Computed values

crystal & space group & case & theory & remark & result \\
\hline
α-quartz SiO₂ & - & F_O-V_Si, charge +1, atom: Si with 1 F at 1.58 Å and 3 O at 1.61 to 1.62 Å, 1.6 Å from the defect & r2SCAN meta-GGA & - & Bader charge of Si (ground state) 3.24 e; change in the Bader charge of Si (from the perfect crystal) 0.01 e \\
Si(100)-(2×1), with one H on each dimer atom & - & surface Si atom (bonded to 3 Si, and to Si of the adsorbate; level with the adsorbate-free surface's top heavy atom) beside the adsorbed product of the step Si-H* + Si(nPr)Cl3 → Si-Si(nPr)Cl2* + HCl, coverage 0.85 per nm² & r2SCAN on r2SCAN+rVV10 geometries & the product may have lower forms & Bader charge of Si (ground state) 0.11 e; Bader charge of Si (with the core hole, counting its charge) -1.48 e \\
amorphous Al₂O₃ surface at a coverage of 7.2 OH per nm² & - & Si atom (bonded to O and 3 C) of intact adsorbed SiMe3(OH), adsorbed at an areal density of 0.90/nm² & r2SCAN on r2SCAN+rVV10 geometries & one small patch, and a learned potential made the glass; the surface is metastable, as it has a lower form & Bader charge of Si (ground state) 2.90 e; Bader charge of Si (with the core hole, counting its charge) 2.17 e; adsorbate's gain of Bader electrons with the core hole (which overstates the charge transfer) 0.09 \\
beta-Si₃N₄ & P6₃/m, No. 176 & Pt_Si, in the q = 0 charge state & r2SCAN meta-GGA & - & Bader charge of Si (mean over 3 atoms 3.2 Å from the defect's centre) 3.09 e; Bader charge of N (mean over 2 atoms 3.2 Å from the defect's centre) -2.30 e; Bader charge of Si (mean over 2 atoms 3.3 Å from the defect's centre) 3.08 e; Bader charge of Si (mean over 2 atoms 3.5 Å from the defect's centre) 3.07 e; Bader charge of N (mean over 2 atoms 5.1 Å from the defect's centre) -2.31 e \\
clean NiSi(010) (Pnma setting, b the shortest axis) & - & surface Si atom (bonded to 4 Ni and Si, and to Mo of the adsorbate; 0.2 Å above the adsorbate-free surface's top heavy atom) beside reacted MoOCl4 (split into Cl3MoO (on Ni and Si) and Cl (on Si)), adsorbed at an areal density of 0.89/nm² & r2SCAN on r2SCAN+rVV10 geometries & the thin slab distorts; the surface is metastable, as it has a lower form; other products may be lower & Bader charge of Si (ground state) 0.28 e; Bader charge of Si (with the core hole, counting its charge) -0.52 e \\
fluorinated m-HfO₂(1̄11) at a coverage of 18.3 F atoms nm⁻² & - & Si atom (bonded to 2 N and 2 C) of intact adsorbed SiMe2(NMe2)2, adsorbed at an areal density of 0.76/nm² & r2SCAN on r2SCAN+rVV10 geometries & the surface is metastable, as it has a lower form; a bond of the surface opens & Bader charge of Si (ground state) 2.89 e; Bader charge of Si (with the core hole, counting its charge) 2.28 e; adsorbate's gain of Bader electrons with the core hole (which overstates the charge transfer) 0.11 \\
bare CoSi2(111), ending in a Si-Co-Si trilayer & - & surface Si atom (bonded to 3 Co and 3 Si, and to Cl of the adsorbate; 0.1 Å below the adsorbate-free surface's top heavy atom) beside reacted Cl2 (split into 2 × Cl (on Co and Si)), coverage 0.91 per nm² & r2SCAN on r2SCAN+rVV10 geometries & other products may be lower & Bader charge of Si (ground state) 0.96 e; Bader charge of Si (with the core hole, counting its charge) -0.01 e \\
4H-SiC & P6₃mc, No. 186 & Hf_Si, 4H polytype, charge 0, on the Si site with 4 C at 1.88 to 1.89 Å, atom: Si with 4 C at 1.88 to 1.92 Å, 4.9 Å from the defect & r2SCAN meta-GGA & - & Bader charge of Si (ground state) 2.72 e; change in the Bader charge of Si (from the perfect crystal) -0.02 e \\
Nb & Im3̄m, No. 229 & vacancy-mediated migration of Si, substituting for Nb, as a complex with a vacant Nb site & r2SCAN meta-GGA & - & Bader charge of Si (in the lowest state) -1.30 e; magnetic moment of Si (in the lowest state) 0.0 μB; relaxation volume (in the lowest state) -14.5 Å³; shortest Si-Nb distance (in the lowest state) 2.78 Å \\
bare C54-TiSi2(001) & - & surface Si atom (bonded to 4 Ti and Si, and to In of the adsorbate; level with the adsorbate-free surface's top heavy atom; one of 2 alike) beside intact adsorbed InMe3, coverage 0.64 per nm² & r2SCAN on r2SCAN+rVV10 geometries & the thin slab distorts; the surface is metastable, as it has a lower form; at best metastable, as a reacted form is lower & Bader charge of Si (ground state) -0.59 e; Bader charge of Si (with the core hole, counting its charge) -1.05 e \\
hydrogen-passivated Si₀.₅Ge₀.₅(100)-2×1 surface (one H on each dimer atom) & - & surface Si atom (bonded to H and 2 Ge, and to O of the adsorbate; 0.3 Å above the adsorbate-free surface's top heavy atom) beside adsorbed atomic O, adsorbed at an areal density of 0.82/nm² & r2SCAN on r2SCAN+rVV10 geometries & one random arrangement of the alloy; a bond of the surface opens & Bader charge of Si (ground state) 1.74 e; Bader charge of Si (with the core hole, counting its charge) 0.97 e \\